## PdBiAs (space group P2₁3)
r2SCAN results
heat of formation: -0.24 eV/atom

## Ca₂MnO₄, (010) slab, film thickness ~14 Å, plane indexed on the ordered lattice, Pb replacing the outermost Ca atoms
HSE06 results
calculated band-gap energy: 2.25 eV

## Pt2S2SeTe (space group P2/m), neutral Se vacancy, 24-atom cell
optB88-vdW results
electronic density of states near the Fermi level (within about 0.4 eV): 0.355 states/eV per atom

## Li₂O (space group P4₂/mnm), (101)-oriented surface, d_slab = 12.4 Å
PBEsol results
E_surf: 0.87 J m-2

## RuNi₃Si₈ (space group Fmmm)
r2SCAN results
lattice constant a: 7.670 Å
b: 7.697 Å
cell parameter along the c axis: 10.89 Å

## W4MoC5 (space group P-6m2), O substituting for C (site 1 of 3), 2.86% O
vdW-DF2 results
electronic density of states near the Fermi level (within about 0.4 eV): 0.136 states/eV per atom

## FePd₄Co₄ (space group C2/m)
PBEsol results
electronic density of states near the Fermi level (within about 0.4 eV): 0.967 states/eV per atom
electron spin polarization in an energy window around EF: -68.77 %
largest atomic spin magnetic moment: 3.059 μ_B

## La2AlSi (space group P21/m), (110) surface, 10.0 Å film
AM05 results
remark: doubtful: it includes the strain energy of another functional's geometry
E_surf: 1.25 J m-2

## La₂GaAl₅ (space group Amm2), (010)-oriented surface, d_slab = 6.6 Å
r2SCAN results
E_vac − EF: 3.37 eV

## Ta₅Si (space group Cmmm)
PET-OMat-S (machine-learned potential) results
heat of formation: -0.14 eV/atom
expt.: Ta5Si (phase not stated): formation enthalpy = -135 kJ/mol (298 K)

## BaPdSbO₆ (space group P312), neutral Hᵢ defect, 27 atoms per supercell
r2SCAN results
maximum host-atom displacement: 0.333 Å

## Pd₈Si₂P (space group C2/m)
r2SCAN results
heat of formation: -0.58 eV/atom

## Ag₂HfCl₆ (space group P3̄1m), two-dimensional crystal, 3 layers thick
rVV10 results
E_vac − E_CBM: 4.53 eV

## orthorhombic PbCl₂, Ga_Pb defect, on 1 of 8 sublattice sites
r2SCAN+rVV10 results
net spin magnetic moment per cell: 1 μ_B
largest atomic spin magnetic moment: 0.274 μ_B

## Y₆GaAs₂Se₃ (space group C2/m), neutral Gaᵢ defect, 36-atom simulation cell, with respect to the elemental phases
r2SCAN+SOC results
remark: doubtful: it includes the strain energy of another functional's geometry
energy of formation: 1.92 eV

## Ta₃Nb₅W₆ (space group Amm2)
PET-MAD-S 1.6 (machine-learned potential) results
average volume per atom: 17.1 Å³ per atom